DFT results

## ZnSnN2 (P3m1), (11-20) surface, 6.8 Å film
HSE06 hybrid DFT results
calculated VBM–CBM gap: 0.78 eV